monoclinic (P21/c) Hf0.5Zr0.5O2 with Ba on 3.12% of the cation sites and compensating vacancies on 1.56% of the O sites (clamped to the polar phase's (001) plane at -1% biaxial strain, in its own lowest orientation, one quasi-random Zr16Hf15BaO63 cell) was studied in r2SCAN+rVV10, where its average effective coordination number of Ba equals 5.8, its mean Ba bond length equals 2.545 Å, its average effective coordination number of Hf equals 6.6, its mean Hf bond length equals 2.116 Å, its average effective coordination number of Zr equals 6.6 and its mean Zr bond length equals 2.130 Å.
A hydroxyl's H at interstitial H (charge +1) in amorphous indium-gallium oxide (1:1 In:Ga) was studied in LAK on r2SCAN geometries (remark: such values missed their lab check, which had only other elements; a learned potential made the glass; some sites include a lasting rearrangement of the glass), where its ²H quadrupole coupling e²qQ/h (C_Q), average magnitude over 16 sites equals 0.224 MHz, its min. absolute ²H QCC (C_Q, 16 sites) equals 0.117 MHz, its maximum magnitude of the ²H quadrupolar coupling constant C_Q over 16 sites equals 0.290 MHz, its ²H NQCC (C_Q) magnitude scatter (1σ, N = 16 sites) equals 0.048 MHz, its size of the quadrupole coupling C_Q of ²H (mean over the 3 sites where its O is bonded to 2 In) equals 0.240 MHz and its ²H nuclear quadrupole coupling constant C_Q for H on O coordinated to 2 In and 1 Ga (mean absolute value, 5 sites) equals 0.238 MHz.
the second transition state in the aqueous cleavage of the Al-N bond of Al(OH)2(H2O)-NHAl(OH)2(H2O) (a cluster model of AlN) by two HF (3 further explicit waters, etchant at 1 mol/L, its parts already together, a path on which the metal first binds the new group; at this point: Al-F forms) was studied in ωB97M-V/SMD//B3LYP-D4, where its Al–N(leaving group) Wiberg bond index equals 0.45, its partial charge on the central Al from IAO population analysis equals 1.53 e, its IAO charge on the leaving N equals -1.06 e and its Al-F Wiberg bond order (forming bond) equals 0.13.
Within LAK on r2SCAN geometries, a Ga atom (neighbours O at 1.84, 1.84 and 1.88 Å; nearest metal Zn at 2.80 Å; 4.36 Å from the defect) with the most spin in its sphere at an O vacancy holding one H (charge 0; as H on metal; the missing O was bonded to 1 Ga and 3 Zn; nearest metals Zn at 1.7 Å, Zn at 2.0 Å, Ga at 2.2 Å, Zn at 2.3 Å and Ga at 3.3 Å) in amorphous Ga-Zn oxide (Ga:Zn = 1:1) (remark: a learned potential made the glass; this form is never the stable one in HSE06) is found to have a s-channel spin population in the atom's projector augmented-wave sphere of 0.111 electrons, a p-projected spin density integrated over the atomic PAW sphere of 0.121 electrons and a d-orbital spin population in the atom's PAW sphere of 0.004 electrons.
Within r²SCAN, N diffusing interstitially in titanium monosilicide in Pnma (rate-limiting transition state for 3D diffusion, N with 1 Si and 3 Ti neighbors) (remark: rough, from a coarse k-mesh) is found to have a relaxation volume of 10.9 Å3.
Within HSE06 + Boltzmann transport with a constant mean free path, LaMgSi2 in I41/amd (r2SCAN structure) (remark: not checked against measurements) is found to have a three-axis average of the transverse orbital MR at a field-mean free path product of 100 T nm of 3.5 %, a three-axis average of the transverse orbital MR at a field-mean free path product of 1000 T nm of 68 %, a longitudinal orbital MR (three-axis average, field × mean free path = 100 T nm) of 1.3 % and a longitudinal orbital MR (three-axis average, field × mean free path = 1000 T nm) of 15 %.
Within r2SCAN+rVV10, a free-standing (0001) film of 5 cation layers cut from layered hexagonal (P63/mmc) GaN (indexed on a 3.3 × 3.3 × 4.7 Å cell, bare) (remark: not checked against measurements) is found to have a ⟨q_Bader⟩ of cations in cation layer 1 (surface layer = 1, average of both faces) of 1.62 e, a ⟨q_Bader⟩ of cations in cation layer 2 (surface layer = 1, average of both faces) of 1.67 e and a ⟨q_Bader⟩ of cations in cation layer 3 (surface layer = 1, average of both faces) of 1.67 e.
Within r2SCAN+rVV10, the removal of one surface atom as SiF2(g) on Si(100)-(2×1), with one Cl on each dimer atom, after replacing 6.8 Cl per nm² by F (1.18 nm² cell) (remark: not checked against measurements; an upper bound) is found to have an E_removal (easiest site found, any ligands from the surface) of 4.92 eV.
S at a Σ = 11 (332)[1-10] symmetric tilt GB in body-centred cubic Mo (areal solute density 1/0.93 nm⁻²) was studied in r²SCAN (remark: only its sign was checked against measurements), where its change in Griffith work of interfacial separation per solute atom (Rice-Wang, negative if embrittling), solute kept at the site where cleavage finds it equals -2.23 eV and its ΔW_sep per unit area, no solute redistribution after cleavage equals -0.38 J/m².
A Ga atom (neighbours O at 1.80, 1.85, 1.85 and 1.88 Å; nearest metal In at 3.03 Å; 2.51 Å from the defect) at interstitial H (charge 0; as H on metal; nearest metals Zn at 1.6 Å, Ga at 2.5 Å, Zn at 2.8 Å, Ga at 3.0 Å and In at 3.2 Å) in In-Ga-Zn oxide (amorphous, 1:3:2 metal atomic ratio) was studied in HSE06 on r2SCAN geometries (remark: a learned potential made the glass; the structure isn't a minimum in HSE06; this method's Ga and In couplings were 30 to 70% too small in two measured radicals; the isotropic part lacks core polarization; this form is never the stable one in HSE06), where its A_iso(⁶⁹Ga) equals -20.1 MHz, its smallest-magnitude principal value of the ⁶⁹Ga hyperfine tensor equals -19.5 MHz, its ⁶⁹Ga hyperfine principal value (intermediate in magnitude) equals -20.4 MHz and its principal value of A(⁶⁹Ga) with the largest magnitude equals -20.5 MHz.
the aqueous half-reaction [RuO2(H2O)4]²⁺ + 2 e⁻ ⇌ [Ru(OH)4(H2O)2] was studied in PBE0-D3(BJ)/SMD//B3LYP-D4 with no outer waters and a literature proton hydration energy (remark: the same calculation in ωB97M-V/SMD missed its lab check; the method's mean absolute error on like measurements is 0.38 V), where its E°_red (vs. SHE) equals 1.51 V.
Within ωB97M-V/SMD//B3LYP-D4, the aqueous cleavage of the Si-O bond of SiH2(OH)-OSiH3 (a cluster model of hydrogen silsesquioxane) by HF with H3O⁺ (3 further explicit waters, etchant at 1 mol/L, its parts already together, associative path) (remark: this method missed its lab check) is found to have an electronic energy of the third intermediate (an adduct) with respect to the isolated reactants of -42.1 kJ mol⁻¹, an electronic energy of the fourth transition state (Si–O bond breaking) with respect to the isolated reactants of -34.8 kJ mol⁻¹ and an electronic energy of the product complex relative to the isolated reactants of -48.6 kJ mol⁻¹.
An O atom (bonded to 2 Hf at 1.96 to 1.97 Å with an angle of 132°; 0.8 Å from the defect's centre; 2.8 Å into the amorphous HfO2 from the electrode's outer plane) at an O vacancy (2.1 Å into the amorphous HfO2 from the electrode's outer plane) in a stack of amorphous HfO₂ sandwiched between TiN(001) electrodes with 5.2 additional O atoms/nm² was studied in r2SCAN ΔSCF (remark: atoms' shifts narrowly missed their lab check; one small model of the interface; the stack has a lower, rebuilt form; includes a wider rearrangement of the stack; atoms move off their sites; the oxide's binding energies are probably too high), where its EB(O 1s) relative to EF, calibrated to one measured peak equals 529.74 eV.
Within harmonic transition-state theory on r2SCAN+rVV10//rev-vdW-DF2, AlCl₃I* -> AlCl₂I* + Cl* on γ-TiAl(110) with Al termination (remark: the same calculation in rev-vdW-DF2 missed its lab check on barriers; only an estimate, as no saddle converged; the slab's lower magnetic state isn't used) is found to have a log10 of the forward rate constant in s⁻¹ at 200 °C of 5.2, a log10 of the forward rate constant in s⁻¹ at 300 °C of 6.4, a log10 of the forward rate constant in s⁻¹ at 400 °C of 7.3 and a log10 kb (s⁻¹ per site, unit coverages) at 300 °C of 1.7.
thermal ALD of Ir on Ir(111) from Ir(EtCp)(CO)2, then NH3, then H2 (doses: 10 Pa for 2 s then 100 Pa for 10 s then 100 Pa for 10 s, with 5 s purges) was studied in a mean-field microkinetic model on rev-vdW-DF2 (worse than guessing on published processes) (remark: this model missed its lab check; the precursor already loosens a ligand as it lands; the model has no sink for the precursor's carbon, so any that stays limits growth; self-limited growth, with solid C favoured), where its net number of Ir atoms deposited per unit area per cycle at 200 °C equals 0.34 atoms/nm².
A Ga atom (bonded to 5 O; 3.45 Å from the defect) at interstitial H (charge -1; as H on metal; nearest metals In at 2.0 Å, In at 2.0 Å, In at 2.8 Å, In at 2.9 Å and In at 3.0 Å) in amorphous In-Ga-Zn oxide (In:Ga:Zn = 3:1:1) was studied in LAK on r2SCAN geometries (remark: such values missed their lab check; a learned potential made the glass; usually not the lowest form at this charge; includes a lasting rearrangement of the glass), where its ⁷¹Ga quadrupolar coupling constant C_Q equals 6.4 MHz.
S on O's site in wurtzite ZnO in P63mc (neutral) was studied in r²SCAN, where its off-center displacement of S equals 0.03 Å.
Ti-site Mn at a (001) planar stacking fault (SF) in titanium disilicide in Fddd (fault vector 1/4[110], cell axes ordered b < a < c) was studied in r²SCAN, where its Q_Bader(Mn), site nearest the fault plane equals 0.38 e, its shortest interatomic distance from Mn at the site adjacent to the fault plane (closest site) equals 2.506 Å, its Q_Bader(Mn), far from the fault equals 0.38 e, its Mn nearest-neighbour distance far from the fault plane equals 2.5 Å and its relaxation volume at a bulk-like site far from the fault plane equals -5.4 Å3.
phosphorus substituting for selenium in a free-standing 2H Janus WSSe single layer was studied in rev-vdW-DF2 (remark: a carrier spreads over the cell; such values missed their lab check), where its (0/1-) CTL above the VBM equals 0.45 eV, its (0/1-) CTL below the CBM equals 1.29 eV and its charge-state transition energy E(0/-1) on the absolute vacuum scale equals -5.19 eV.
Fe incorporated on the Al sublattice in α-aluminium oxide in R-3c (μ_tot(q = +1) = 4 μB, μ_tot(q = 0) = 5 μB, q = +1 in a metastable atomic configuration) was studied in HISS (remark: such values missed their lab check), where its vertical photoluminescence energy for electron capture at charge +1 equals 6.83 eV and its vertical absorption energy for exciting a valence band electron to the defect at charge +1 equals 2.62 eV.
An In atom (neighbours O at 2.10, 2.12, 2.28, 2.32 and 2.34 Å; H at 1.82 Å; nearest metal In at 3.15 Å; 1.81 Å from the defect) at an O vacancy holding one H (charge -1; as H on metal; the missing O was bonded to 3 In and 1 Ga; nearest metals In at 1.8 Å, In at 2.4 Å, Ga at 2.6 Å, In at 3.5 Å and In at 3.6 Å) in amorphous In-Ga-Zn oxide (In:Ga:Zn = 2:1:1) was studied in HSE06 ΔSCF on r2SCAN geometries (remark: not checked against measurements; a learned potential made the glass; it may ionize in a larger cell; metals trap two of the electrons, and in HSE06 such forms are almost never as stable as charge +1; includes a lasting rearrangement of the glass; without the cell's charged background, about 0.2 eV higher per unit of positive charge), where its indium 3d core-level binding energy minus its mean value in the film without defects equals -0.35 eV.
Within r2SCAN-D4//ωB97X-D3(BJ), the gas-phase dissociative ionization e⁻ + SnH(OMe)3 → SnH(OMe)2⁺ + OCH3 + 2 e⁻ (remark: not checked against measurements) is found to have a 0 K thermochemical threshold energy of 10.39 eV.
A C atom (in C2H4O; bonded to 3 H and C, and to W of the surface) of reacted acetic acid (split into C2H4O (on W) and O (on W)) on clean W(110) (θ = 0.88 nm⁻²) was studied in r2SCAN ΔSCF on r2SCAN+rVV10 geometries (remark: not checked against measurements; other products may be lower), where its chemical shift of the carbon 1s binding energy relative to C with 3 H and one C as neighbours in AcOH vapour after adding the work function of the surface without adsorbate equals -1.81 eV, its ΔBE_initial(C 1s) vs C bonded to 3 H and C in gas-phase AcOH (adsorbate-free surface WF added) equals 1.35 eV and its final-state contribution ΔE_final to the C 1s BE shift from C bonded to 3 H and C in gaseous AcOH (vacuum-referenced by adding the adsorbate-free surface's work function) equals -3.16 eV.
the aqueous cleavage of the Si-O bond of Si(OH)F2-OSiH3 (a cluster model of SiO2) by acid hydrolysis with H3O⁺ (3 further explicit waters, etchant at 1 mol/L, associative path) was studied in PBE0-D3(BJ)/SMD//B3LYP-D4 (remark: this method missed its lab check; probably too high, as the hydronium must stay beside the bond), where its Gibbs free energy of activation ΔG‡ at 25 °C for the greatest climb from the reactants or any previously reached minimum equals 72.1 kJ mol⁻¹ and its log10 k (Eyring, per bond, k in s⁻¹, 25 °C, 1 M etchant) equals 0.2.